At the DFT (r2SCAN) level, InAl2As2Sb in I-4m2 shows an electron effective mass of 0.11 mₑ. At the DFT (PBEsol) level, AlScN₂ in R3̄m, no. 166 shows a G_H of 160.4 GPa, a VRH Young's modulus of 391.3 GPa, a C11 of 476.2 GPa, a C12 of 127.1 GPa and a C13 of 94.64 GPa.